First-principles data

We ran MACE-MPA-0 (machine-learned potential) on Sr2CaNbO6 (space group #12) (remark: without LO-TO splitting) and found that its highest optical phonon frequency at Γ is 684 cm^-1. We ran r²SCAN+rVV10 on TiMo2TaTe8 (space group #25) and found that its density of electronic states g(E) within roughly 0.4 eV on either side of the Fermi level is 0.584 states/eV per atom. We ran r²SCAN on Y6PdIn2 (space group #189) and found that its cell parameter a is 8.765 angstrom, its unit-cell edge length c is 3.831 angstrom, its crystal density is 5.665 g/cm3 and its average nearest-neighbor distance is 3.116 angstrom. We ran GGA-PBEsol on NaNdO2 (space group #166) and found that its formation energy per atom is -2.7 eV atom⁻¹.